Calculated properties

reaction Ti(N(CH3)2)3(Cp)* → Ti(N(CH3)2)3* + (Cp)* on Si-terminated C54-TiSi2(111) precovered with 3.3 N(CH3)2 per nm², periodic surface cell of 1.82 square nanometres by rev-vdW-DF2 → Ti-C distance in the transition state (breaking bond) 3.21 Å, magnitude of the transition state's imaginary frequency (rigid slab) 56 cm-1, net Bader charge on the adsorbate in the transition state -0.04 e, zero-point correction to the forward barrier -0.03 eV